Simulation summary

According to rev-vdW-DF2//r²SCAN+rVV10, the etch step (*Si)2(*SiF)SiF + CF2(g) → (*Si)(*SiF)SiF-CF2-*Si (CF2 inserting into the Si-Si back bond) on F-terminated Si(100)-(2×1) (one F per dimer atom) (simulation cell of 1.18 nm²) (remark: r2SCAN+rVV10 missed its lab check on barriers; a barrierless path may exist; a lower path may exist) has a ΔE‡ relative to the adsorbed reactants of 0.17 eV, a relative TS energy (separated reactants = 0) of -0.07 eV, a back-reaction barrier of 1.57 eV and an effective barrier (largest energy rise from an earlier to a later state along the pathway) of 0.17 eV.